| Compound | Case | Theory | ¹⁷O A-tensor eigenvalue of smallest magnitude [MHz] | Intermediate-magnitude principal value of the ¹⁷O hyperfine tensor [MHz] | ¹⁷O principal hyperfine coupling constant (largest in magnitude) [MHz] | Core-polarization contribution to the ¹⁷O isotropic hyperfine coupling constant [MHz] |
|---|---|---|---|---|---|---|
| rutile GeO$_{2}$ | Pd dopant on a Ge site, charge -1, spin 1/2, about C2h symmetry, nucleus: O with 2 Ge at 1.84 to 1.87 Å and 1 Pd at 1.97 Å, 1.97 Å from the atom with the most spin, mean of 2 alike | DFT-HSE06 | -13.6 | -13.7 | -21.1 | 1.09 |